Simulation summary

Task: estimate the PBEsol at r2SCAN's lattice result for the (Ga$_{\mathrm{Si}}$–H$_{\mathrm{i}}$) defect complex in alpha-quartz SiO$_{2}$ (defect charge 0, C1 point symmetry).
Answer: bond length H-O (at the defect) 0.996 Å and distance H···O (to the nearest acceptor that the defect's H faces) 2.081 Å

Q: What does LAK on r2SCAN geometries give for an O atom (bonded to 3 Ga; 2.43 Å from the defect) at interstitial H (charge -1; as H on metal; nearest metals Ga at 1.7 Å, Ga at 1.8 Å, Ga at 2.6 Å, Ga at 3.2 Å and Ga at 3.4 Å) in Ga$_{2}$O$_{3}$ (amorphous) (remark: such values missed their lab check; a learned potential made the glass; usually not the lowest form at this charge)?
A: The quadrupole coupling C_Q of ¹⁷O is 5.59 MHz.

Q: What does ωB97M-V without VV10//ωB97X-D3(BJ) give for gaseous BMe2(OSiH3) (name: dimethyl(siloxy)borane) (remark: not checked against measurements)?
A: The mean static electronic polarizability is 10.4 Å³.

Task: estimate the r2SCAN+rVV10 result for the reaction Y* + PMe3(g) → Y(PMe3)* at a top Y atom (originally bonded to 8 F) on YF3(010) (1.66 nm² cell) (remark: not checked against measurements).
Answer: reaction energy of the ligand's uptake -1.07 eV

Q: What does rev-vdW-DF2//r2SCAN+rVV10 give for the reaction Hf(NEtMe)4 → Hf(NEtMe)3* + NEtMe* (Hf(NEtMe)4 = tetrakis(ethylmethylamido)hafnium) on clean Cu(100) surface (1.01 nm² of surface per supercell) (remark: not checked against measurements)?
A: The reaction energy (from the separated reactants to the adsorbed products, with the surface annealed) is -1.79 eV.

Q: What does optB88-vdW//rev-vdW-DF2 give for the reaction Ru(EtCp)(dmpd)* + O* → Ru(CH3C(CH)CHC(CH2)CH3)(EtCp)* + OH* on Ru(0001) (dmpd: 2,4-dimethylpentadienyl) (remark: this method puts whole depositions too far uphill; an adsorbed state has a lower form, perhaps behind a barrier)?
A: The reaction energy (each species adsorbed separately) is -2.06 eV.

Task: estimate the ωB97M-V//ωB97X-D3(BJ) result for gaseous FeOCl2 (name: dichlorooxoiron).
Answer: ground-state spin multiplicity 5

Task: estimate the ωB97X-D3(BJ) result for gaseous TiCp(OH)3⁻ (doublet, anion of: (cyclopentadienyl)trihydroxotitanium).
Answer: lowest Hirshfeld spin population on one hydroxo ligand 0.00 and highest Hirshfeld spin population on one hydroxo ligand 0.04

Q: What does rev-vdW-DF2 give for atomic H adsorbed on Si-terminated C54-TiSi2(111) (remark: this method missed its lab check)?
A: The formation energy (against H2(g)) is -0.26 eV.

Q: What does r²SCAN give for an O atom (bonded to 2 In, 1 Ga and 1 Zn; 3.85 Å from the defect) at interstitial H (charge -1; as H on metal; nearest metals In at 1.8 Å, Ga at 2.4 Å, In at 2.6 Å, In at 3.2 Å and Zn at 3.4 Å) in amorphous phase of In-Ga-Zn-O with 2:1:1 cation stoichiometry (remark: not checked against measurements; a learned potential made the glass; usually not the lowest form at this charge; includes a lasting rearrangement of the glass; without the cell's charged background, about 0.2 eV higher per unit of positive charge; with the core hole its sign may differ)?
A: The initial-state O 1s binding-energy shift (relative to its element's mean in the defect-free film) is 0.33 eV and the initial-state O 1s binding-energy shift (relative to the same atom without the defect) is 0.05 eV.

Q: What does transition-state theory with Eckart tunneling on CCSD(T)//ωB97X-D3(BJ) give for the gas-phase ligand-exchange reaction CrO$_{2}$Cl$_{2}$ + AlH$_{3}$ → CrH(O)$_{2}$Cl + AlH$_{2}$Cl (remark: not checked against measurements; overstated, as the saddle lies below the reactants; the pair may be trapped as a complex; its basis overbinds saddles with such heavy atoms, so the barrier is probably too low)?
A: The log10 of the rate constant in cm³ molecule⁻¹ s⁻¹ (100 °C, high-pressure limit) is -11.4, the log10 of the rate constant in cm³ molecule⁻¹ s⁻¹ (200 °C, high-pressure limit) is -11.7, the log10 of the rate constant in cm³ molecule⁻¹ s⁻¹ (300 °C, high-pressure limit) is -11.9 and the log10 of the rate constant in cm³ molecule⁻¹ s⁻¹ (400 °C, high-pressure limit) is -12.0.

Q: What does detailed balance with unit sticking on rev-vdW-DF2 give for CH$_{3}$Cl adsorbed on the Ni/Si termination of NiSi(111) (remark: this method missed its lab check on binding energies)?
A: The log10 of the desorption rate constant in s⁻¹ (200 °C) is 11.1, the log10 of the desorption rate constant in s⁻¹ (300 °C) is 11.6 and the log10 of the desorption rate constant in s⁻¹ (400 °C) is 11.9.